Calculated properties

When a Hf atom (bonded to 8 O at 2.14 to 2.28 Å; 3.1 Å into the monoclinic HfO2(010) from the electrode's outer plane) in a stack of metal-insulator-metal stack of monoclinic (010) HfO2 with (001) TiN electrodes and an additional oxygen dose of 3.7 × 10¹⁴ atoms/cm² is calculated with PBEsol ΔSCF on r2SCAN geometries (remark: atoms' shifts narrowly missed their lab check; one small model of the interface; the oxide's binding energies are probably too high), the ΔEB(Hf 4f) relative to HfF4 vapor (solid referred to the Fermi level, vapor to the vacuum level) is -8.18 eV.